Simulation summary

We ran HSE06 on r2SCAN+rVV10 geometries on HfS2, P-3m1 phase, with 11.1% of Hf replaced by Ta (1.7 × 10^21 cm^-3) (bulk layered crystal, periodic array of neutral dopants, at the undoped r2SCAN+rVV10 lattice, no spin-orbit coupling) (remark: not checked against measurements; its carriers are neither clearly free nor bound) and found that its VBM shift upon doping, with host-core alignment is -0.028 eV, its valence-band-edge spectral weight after doping is 100 % and its VBM weight on Ta is 0.2 %. We ran detailed balance with unit sticking on optB88-vdW//rev-vdW-DF2 on CF3CHO/Ir(100) (remark: the same calculation in rev-vdW-DF2 missed its lab check on binding energies) and found that its lg(k_des/s⁻¹) at T = 200 °C is 3.8, its lg(k_des/s⁻¹) at T = 300 °C is 6.3 and its lg(k_des/s⁻¹) at T = 400 °C is 8.1. We ran r²SCAN on the Hf_Si point defect near the HfO2/Si(001) interface (2.7 Å into the Si from interface 2, the lower (001) face of Si against HfO2, at a site bonded to 4 Si) (remark: one site in one model; one charge is only metastable; includes a wider rearrangement of the stack; not converged with the cell's size; its depth differs with its charge) and found that its defect level (+2/+1) above EV of silicon is -0.40 eV. We ran r2SCAN on HSE06 geometries on an aluminum–boron defect pair (Al(Si)–B(Si)) in 4H-silicon carbide (4H polytype, charge -1, spin 1/2, on the hexagonal site of Si and the quasi-cubic site of Si, about Cs symmetry, nucleus: C with 4 Si at 1.88 to 1.90 Å, 2.94 Å from the atom with the most spin, mean of 2 alike) (remark: in a test radical the isotropic part was over 25% off the all-electron value) and found that its isotropic HFCC for ¹³C is 18.0 MHz and its anisotropic ¹³C HFC A_aniso (A∥ = A_iso + 2A_aniso) is 5.46 MHz. When an In atom (bonded to 5 O; 3.25 Å from the defect) at interstitial H (charge -1; as a hydroxyl; nearest metals In at 2.5 Å, In at 2.6 Å, In at 2.6 Å, In at 2.7 Å and In at 3.0 Å) in amorphous form of In2O3 is calculated with r²SCAN (remark: such values missed their lab check, which had only other elements; a learned potential made the glass; it may ionize in a larger cell; metals trap two of the electrons, and in HSE06 such forms are almost never as stable as charge +1; includes a lasting rearrangement of the glass), the quadrupole coupling constant C_Q of ¹¹⁵In is 244 MHz and the ηQ is 0.49. When an adsorbed F atom on the Ru(10-10) surface (1.4 F atoms/nm², most stable site) is calculated with BEEF-vdW on rescaled rev-vdW-DF2 geometries (remark: the same calculation in rev-vdW-DF2 missed its lab check on pure metals), the E_ads of F vs. HF(g) − ½ H2(g), negative if exothermic is -0.63 eV. We ran r²SCAN on a magnesium–magnesium defect pair (Mg(Hf)–Mg(Hf)) in m-hafnia (in its lowest form at each charge) (remark: not checked against measurements) and found that its charge-state -2 relaxation volume, Fermi level pinned to the valence band edge is 1.5 Å³, its relaxation volume in charge state -2 with the Fermi level at the conduction band minimum is -0.2 Å³, its linear strain dependence of the formation energy under in-plane biaxial tension on (001), defect charge -2, Fermi level pinned at the valence band edge is -31 meV/% and its strain derivative of the defect formation energy under uniaxial tension along [100], charge state -2, Fermi level at the VBM is -105 meV/%. We ran r2SCAN+rVV10//rev-vdW-DF2 on the reaction SiH3CH3* → CH3* + SiH3* on Ni/Si-terminated NiSi(111) precovered with 1.9 (EtCp) per nm² (1.54 nm² cell) (remark: not checked against measurements) and found that its reaction energy at infinite separation of the adsorbed species is -1.29 eV.